* zinc-blende AlSb, +3% isotropic strain within the (001) plane: SCAN (remark: doubtful: the result may have an error that comes from the set-up or the analysis) me* 0.31 m_0; vs measured: unstrained AlSb (F-43m): electron mass 0.3 m_e (mean value)
* In2GeSiO7 (Cm): MACE-MPA-0 (machine-learned potential) min. optical phonon freq. at Γ (imag. as negative) 96.12 cm^-1